formula; theory; remark; activation energy for migration of the P–vacancy pair on Cu sites along [1-10] [eV]; activation energy for migration of the P–vacancy pair on Cu sites along [11-4] [eV]; migration activation energy Em of interstitial(cy) P parallel to [1-10] [eV]; migration activation energy Em of interstitial(cy) P parallel to [11-4] [eV]
P diffusion along the Σ9 (221)[1-10] symmetric tilt grain boundary in fcc Cu; DFT-r2SCAN; this method missed its lab check; 0.45; 1.00; 0.57; 1.00